Computed values

ordered Ba₀.₅Ca₀.₅Ga₂ (space group Imm2, no. 44) was studied in DFT-r2SCAN, where its Fermi-level density of states equals 0.16 per eV per atom. Within DFT-r2SCAN, LaWFe11 (space group Imm2) is found to have a Fermi-level density of states of 0.64 per eV per atom. Ba2LaCu3O7 (space group P4mm) was studied in DFT-r2SCAN, where its Fermi-level density of states equals 0.095 per eV per atom. Within DFT-r2SCAN, TiNi₆Pd (space group P4/mmm, no. 123) is found to have a Fermi-level density of states of 1.08 per eV per atom.